an O vacancy with added Se near the interface of amorphous SiO2 on amorphous InGaZnO4 (model 2), 1.2 Å into the amorphous InGaZnO4 from interface 1; HSE06 (remark: one site in one model; not checked against measurements); binding energy Eb referenced to an isolated Se atom, positive for a bound state, with the defect charge unchanged at 0 3.72 eV